Calculated properties

compound  space group  case  functional  remark  closest S···S contact [Å]  smallest separation between any sulfur atom and its nearest aluminum neighbour [Å]  smallest separation between any sulfur atom and its nearest nickel neighbour [Å]  closest Al···Al contact [Å]  smallest separation between any aluminum atom and its nearest nickel neighbour [Å]  closest Ni···Ni contact [Å]
NiAl  Pm-3m  randomly placed S atoms on Al sites, 6.1 per 100 lattice sites, or 12% of the Al sites  PBEsol  many defects may have changed form on relaxing; not fully relaxed  2.94  2.28  2.10  2.73  2.33  2.46